{"compound": "AuAlSnS4", "space_group": "I-4", "system": "on the lattice of AgAlSnS4", "method": "HSE06", "avg. NN distance rNN [Å]": 2.327, "avg. NN distance at the Au site (4 neighbors) [Å]": 2.544}
{"compound": "ZrMn2O6", "space_group": "P-31m", "system": "on the lattice of TiMn2O6", "method": "r²SCAN", "avg. NN distance rNN [Å]": 1.866, "avg. NN distance at the Zr site (6 neighbors) [Å]": 2.049}
{"compound": "Y2CuZnP2O2", "space_group": "P-4m2", "system": "on the lattice of Y2CuZnAs2O2", "method": "r²SCAN", "avg. NN distance rNN [Å]": 2.339, "avg. NN distance at the P site (4 neighbors) [Å]": 2.439}
{"compound": "MgHfAu2", "space_group": "Fm-3m", "system": "on the lattice of MgHfPd2", "method": "r²SCAN", "avg. NN distance rNN [Å]": 2.800, "avg. NN distance at the Au site (8 neighbors) [Å]": 2.800}
{"compound": "Li2Hg2PSb", "space_group": "R3m", "system": "on the lattice of Li2Cd2PSb", "method": "PBEsol", "avg. NN distance rNN [Å]": 2.647, "avg. NN distance at the Hg site (10 neighbors) [Å]": 3.003}
{"compound": "Lu6TeS12", "space_group": "R-3", "system": "on the lattice of Sc6TeS12", "method": "PBEsol", "avg. NN distance rNN [Å]": 2.540, "avg. NN distance at the Lu site (7 neighbors) [Å]": 2.664}
{"compound": "wurtzite BAs", "space_group": "P63mc", "system": "+1% biaxial strain in the (10-10) plane, other dimensions held", "method": "r²SCAN", "avg. NN distance rNN [Å]": 2.073, "shortest B–neighbor distance in the first coordination shell [Å]": 2.073, "distance from boron to the furthest atom in its first coordination sphere [Å]": 2.107}
{"compound": "Cu3In", "space_group": "I4/mmm", "system": "on the lattice of Cu3Al", "method": "r²SCAN", "avg. NN distance rNN [Å]": 2.548, "avg. NN distance at the In site (12 neighbors) [Å]": 2.574}
{"compound": "YTi2Rh3", "space_group": "P4/mmm", "system": "on the lattice of YHf2Rh3", "method": "r²SCAN", "avg. NN distance rNN [Å]": 2.772, "avg. NN distance at the Ti site (8 neighbors) [Å]": 2.728}
{"compound": "TiFeCoSi", "space_group": "F-43m", "system": "+1.5% biaxial strain in the (001) plane, other dimensions held", "method": "r²SCAN", "avg. NN distance rNN [Å]": 2.484, "shortest Ti–neighbor distance in the first coordination shell [Å]": 2.484, "distance from titanium to the furthest atom in its first coordination sphere [Å]": 2.484}
{"compound": "Ti2Al", "space_group": "Cmcm", "system": "on the lattice of V2Al", "method": "r²SCAN", "avg. NN distance rNN [Å]": 2.598, "first-shell ⟨d⟩ at the Ti site [Å]": 2.730}
{"compound": "ordered AlP0.5Sb0.5", "space_group": "Cm", "system": "on the lattice of Ga2PSb", "method": "r²SCAN", "avg. NN distance rNN [Å]": 2.437, "avg. NN distance at the Al site (4 neighbors) [Å]": 2.511}
{"compound": "In2Ga3As2Sb3", "space_group": "R3m", "system": "+1% biaxial strain in the (10-10) plane, other dimensions held", "method": "r²SCAN", "avg. NN distance rNN [Å]": 2.618, "shortest Sb–neighbor distance in the first coordination shell [Å]": 2.663, "distance from antimony to the furthest atom in its first coordination sphere [Å]": 2.859}
{"compound": "Pb4CdSTe4", "space_group": "R3m", "system": "+2.4% shear strain between [11-20] and [1-100]", "method": "HSE06", "avg. NN distance rNN [Å]": 3.052, "shortest Pb–neighbor distance in the first coordination shell [Å]": 2.935, "distance from lead to the furthest atom in its first coordination sphere [Å]": 3.324}
{"compound": "Cu2InGaTe4", "space_group": "I-42m", "system": "+1.5% biaxial strain in the (001) plane, other dimensions held", "method": "r²SCAN", "avg. NN distance rNN [Å]": 2.645, "shortest Te–neighbor distance in the first coordination shell [Å]": 2.604, "distance from tellurium to the furthest atom in its first coordination sphere [Å]": 2.851}
{"compound": "Sc3Pd2Au", "space_group": "P4/mmm", "system": "on the lattice of Sc3Pd2Cu", "method": "r²SCAN", "avg. NN distance rNN [Å]": 2.828, "avg. NN distance at the Au site (8 neighbors) [Å]": 2.875}